r2SCAN+rVV10 predicts that a SrAu8Bi3(01-12) slab (#160) has a surface energy of 1.0 J/m2. DFT-PBEsol predicts that the (21-30) surface of IrSb (P63/mmc) has a surface energy of 1.2 J/m2. DFT (r2SCAN) predicts that the (101) surface of MgHgTe2 (I-42d) has a surface energy of 0.3 J/m2. r2SCAN+rVV10 predicts that a NaSb2Te4(0001) slab (#166) has a surface energy of 0.2 J/m2. r2SCAN+rVV10 predicts that an Y2GeI2(0001) slab (#166) has a surface energy of 0.1 J/m2. r2SCAN+rVV10 gives an Au2S3(001) slab (#43) a surface energy of 0.2 J/m2. DFT (r2SCAN) gives a Ti2AlSi3(001) slab (#38) a surface energy of 1.6 J/m2. DFT (r2SCAN) gives a Zr2Be2Tl(201) slab (#127) a surface energy of 1.9 J/m2. r2SCAN+U gives the (100) surface of Ca2Mn3O8 (C2/m) a surface energy of 1.1 J/m2. r2SCAN+U gives an Y2FeCrO6(21-1) slab (#14) a surface energy of 1.5 J/m2. r2SCAN+rVV10 gives a BaY2ZnO5(112) slab (#62) a surface energy of 1.4 J/m2. r2SCAN+rVV10 gives a La4ThSbTe4(100) slab (#87) a surface energy of 0.8 J/m2. DFT (r2SCAN) predicts that a HgCdO2(31-1) slab (#12) has a surface energy of 0.6 J/m2. DFT (r2SCAN) gives the (105) surface of SrRh2P2 (I4/mmm) a surface energy of 0.8 J/m2. DFT (r2SCAN) predicts that the (102) surface of In2GeTe (I-42d) has a surface energy of 0.5 J/m2. r2SCAN+rVV10 gives a BiCuTe2(01-13) slab (#156) a surface energy of 0.4 J/m2.